Computed values

When intermetallic MgZrPdZn [F4̄3m, No. 216] is calculated with DFT (LDA), the N(E) within ~0.4 eV of EF is 0.515 states/eV per atom.

When intermetallic MgInBi [Pnma, No. 62] is calculated with DFT-PBEsol (remark: doubtful), the N(E) within ~0.4 eV of EF is 0.226 states/eV per atom.

When the In₂AlPAs₂ (101̄0) surface [P3̄m1, No. 164] (13.4 Å film) is calculated with DFT-r2SCAN, the E_surf is 0.51 J/m2.

When intermetallic Pt₂Co₃Rh₅Ni₆ [Fmm2, No. 42] is calculated with DFT-r2SCAN, the heat of formation is 0.00 eV/atom.

When Sr₂CuSO₂ [Immm, No. 71] is calculated with DFT-PBEsol (remark: doubtful: the cell and its end members may not have kept one structure), the excess enthalpy over a mechanical mixture of Immm Sr₂CuO₃ and Immm Sr₂CuS₃ is 219.8 meV per atom.

When a neutral N vacancy in KAg₃CdC₆N₆ [P312, No. 149] (34-atom cell) is calculated with DFT-PBEsol, the total spin magnetic moment of the cell is 1 μ_B and the highest spin magnetic moment among all atomic sites is 0.570 μ_B.

When ordered Cs₁.₅Rb₀.₅PtBi₂ [Amm2, No. 38] is calculated with SCAN+rVV10 (remark: doubtful: it includes the strain energy of another functional's geometry), the heat of formation is -0.44 eV/atom.

We ran MS1 on a neutral C vacancy (site 1 of 2) in Hf₈C₃N₃ [P1̄, No. 2] (28-atom cell, from the pure elements) (remark: doubtful: it includes the strain energy of another functional's geometry) and found that its formation energy E_f is 1.64 eV.